DFT results

NaInAs (C2/m)
functional: MACE-MPA-0 (machine-learned potential)
Hill shear modulus: 10.63 GPa
polycrystalline Young's modulus (Hill): 28.20 GPa
isotropic Poisson ratio (VRH): 0.326
polycrystalline longitudinal sound velocity: 3.125 km s⁻¹
transverse elastic wave velocity in the polycrystal: 1.589 km s⁻¹
θD^el: 174.7 K

Cs6H2ClF3 (Cm)
functional: DFT-PBEsol
Hill shear modulus: 8.18 GPa
polycrystalline Young's modulus (Hill): 20.91 GPa
isotropic Poisson ratio (VRH): 0.279
polycrystalline longitudinal sound velocity: 2.543 km s⁻¹
transverse elastic wave velocity in the polycrystal: 1.409 km s⁻¹

Mo2ZnC (R3m)
functional: PET-OMAD-S (machine-learned potential)
Hill shear modulus: 91.87 GPa
polycrystalline Young's modulus (Hill): 233.9 GPa
single-crystal elastic constant C11: 286.6 GPa
single-crystal elastic constant C12: 89.71 GPa
single-crystal elastic constant C13: 130.8 GPa
single-crystal elastic constant C33: 269.0 GPa

CaMgAg2Au3 (C2)
functional: DFT-PBEsol
Hill shear modulus: 27.68 GPa
polycrystalline Young's modulus (Hill): 75.71 GPa
isotropic Poisson ratio (VRH): 0.367
polycrystalline longitudinal sound velocity: 3.484 km s⁻¹
transverse elastic wave velocity in the polycrystal: 1.595 km s⁻¹
θD^el: 200.6 K

4H-carborundum
functional: PET-OMat-S (machine-learned potential)
Hill shear modulus: 185.0 GPa
polycrystalline Young's modulus (Hill): 430.0 GPa
single-crystal elastic constant C11: 484.0 GPa
single-crystal elastic constant C12: 102.8 GPa
single-crystal elastic constant C13: 49.28 GPa
single-crystal elastic constant C33: 537.5 GPa
experimental value: Young's modulus 405 GPa (4-layer polytype, ceramic, mixed 4H/6H, powder with 3.36 wt% O, 3.15 g/cm3), C11 502 GPa (hexagonal (4H, 6H), single crystal, one value given for both 4H and 6H), C12 95 GPa (hexagonal (4H, 6H), single crystal, one value given for both 4H and 6H), C13 52 GPa (4H, 300 K), C33 553 GPa (4H, 300 K); SiC (α, P63mc): shear modulus 179 GPa

Hf3Pd4Si4 (Immm)
functional: DFT (r2SCAN)
Hill shear modulus: 93.03 GPa
polycrystalline Young's modulus (Hill): 238.3 GPa
isotropic Poisson ratio (VRH): 0.281
polycrystalline longitudinal sound velocity: 5.466 km s⁻¹
transverse elastic wave velocity in the polycrystal: 3.017 km s⁻¹
θD^el: 398.4 K

Sc3Rh2Pt (P4/mmm)
functional: PET-OMAD-S (machine-learned potential)
Hill shear modulus: 39.25 GPa
polycrystalline Young's modulus (Hill): 107.7 GPa
single-crystal elastic constant C11: 174.3 GPa
single-crystal elastic constant C12: 117.8 GPa
single-crystal elastic constant C13: 128.1 GPa
single-crystal elastic constant C33: 159.4 GPa

MgZn3SSe3 (P3m1)
functional: PET-OMat-S (machine-learned potential)
Hill shear modulus: 23.37 GPa
polycrystalline Young's modulus (Hill): 61.34 GPa
single-crystal elastic constant C11: 87.10 GPa
single-crystal elastic constant C12: 40.56 GPa
single-crystal elastic constant C13: 32.65 GPa
single-crystal elastic constant C33: 105.8 GPa